DFT results

- CaGa2Al4 (space group P42/mnm, tetragonal): r2SCAN meta-GGA permittivity at 633 nm (ε1) -23, permittivity at 633 nm (ε2) 38
- SrTe2O6 (space group P312, trigonal): r2SCAN meta-GGA electron mass (in the ab plane) 1.0 m_e, electron mass (along c) 4.1 m_e